monoclinic CdSSeSn (#10), biaxially strained by -2.4% in the (001) plane by HLE17 → median optical transition energy E_med 3.590 eV
orthorhombic Au3O6Sb (#65) by SevenNet-l3i5 (machine-learned potential) → formation energy -0.25 eV per atom
C54-titanium disilicide, +2.25% [100]/[001] shear strain by PET-OMat-S (machine-learned potential) → total energy per atom referenced to zero strain 2.340 meV per atom, shear component of the stress tensor 2.326 GPa
tetragonal Hf3Te2 (#139), +2.25% uniaxial deformation along [100] by HSE06+D3(BJ) → average DOS within approximately ±0.2 eV of the Fermi level 0.301 states/eV per atom
SrPbBi2 (P4/mmm) by LDA → formation energy -0.50 eV per atom
monoclinic AsPSe8Ti2 (#12), biaxially strained by -1.2% in the (001) plane by HSE06+D3(BJ) → average DOS within approximately ±0.4 eV of the Fermi level 0.259 states/eV per atom
tetragonal CoNi2Pt (#119) by PET-OMat-S (machine-learned potential) → C44 120.1 GPa, Voigt-Reuss-Hill Poisson ratio ν_VRH 0.281, v_L (polycrystal) 4.893 km s⁻¹, transverse wave speed c_T in a polycrystalline solid 2.701 km s⁻¹, Θ_D (elastic) 390.3 K
monoclinic NaPb2S4Y (#10) by HSE06 → calculated lowest direct band-gap energy E_dir 1.945 eV
orthorhombic Mo9TiZr2 (#71) by SevenNet-l3i5 (machine-learned potential) (remark: without LO-TO splitting) → highest Γ-point phonon frequency 252 cm-1
orthorhombic Hf3Rh (#63) by r2SCAN → bulk modulus B_0 135 GPa
RbNa2Au3BiSb (R3m) by PBEsol → formation energy -0.35 eV per atom
orthorhombic ZrO2 (zirconium dioxide) (#62), same cell size and shape as TiO2 by revTPSS → calculated VBM–CBM gap 4.78 eV [experiment: unstrained ZrO2 (phase not stated): band gap = 5.8 eV]
Be3Zn2CdSe3Te3 (Cm) by HSE12s → calculated VBM–CBM gap 1.84 eV
monoclinic Cd4Se3Te (#8), biaxially strained by +2.4% in the (100) plane by r2SCAN → largest Se–ligand distance in the first coordination shell 2.724 Å, lattice strain perpendicular to the (100) planes -2.089 %
Fe10Ga5Si (Immm) by PBEsol+SOC → magnetic moment per atom 1.05 μB/atom
PtPd7 (Cmmm), -1.5% uniaxial strain along [001] by GFN1-xTB (tight binding) → cell volume per atom 16.0 Å3/atom
orthorhombic MnSn4 (#69) by WC (remark: doubtful: it includes the strain energy of another functional's geometry) → formation energy 0.04 eV per atom
C4H10N2O4 (Pccn) by HISS → calculated VBM–CBM gap 7.94 eV
rhombohedral Hg2Mg3S4Se (#160) by r2SCAN → cell volume per atom 24.7 Å3/atom
AlB2N2P (P3m1) by PBEsol → median optical transition energy E_med 7.302 eV
rhombohedral Co3Sr (#166) by PBEsol+SOC → average DOS within approximately ±0.2 eV of the Fermi level 1.021 states/eV per atom, largest atomic spin magnetic moment 1.496 Bohr magnetons, largest absolute orbital contribution to an atom's magnetic moment 0.059 Bohr magnetons
BaIrPtO6 (P312), +1% biaxial strain in the (0001) plane, other dimensions held by r²SCAN+rVV10 → magnetic moment per atom 0.33 μB/atom
tetragonal Ag2MgS4Sn (#121) by PBEsol0 → calculated VBM–CBM gap 2.22 eV
orthorhombic SO2 (sulphur dioxide) (#41), pressurized to 2 GPa by HSE06+D3 → calculated lowest direct band-gap energy E_dir 4.991 eV, hole effective mass (harmonic mean over directions) 1.609 m0